DFT results

[DFT (r2SCAN)] Y5S7 in C2/m: shear modulus = 40.9 GPa, Young's modulus = 105 GPa, Poisson ratio = 0.29, density = 4.04 g/cm³, hydrostatic bulk modulus = 81.6 GPa, universal anisotropy index = 0.44 [measured: density 4.09 g/cm³ (x-ray)]
[DFT (r2SCAN)] Ti(PO4)F in C2/c: shear modulus = 55.4 GPa, Young's modulus = 133 GPa, Poisson ratio = 0.20, density = 3.21 g/cm³, hydrostatic bulk modulus = 52.1 GPa, universal anisotropy index = 3.4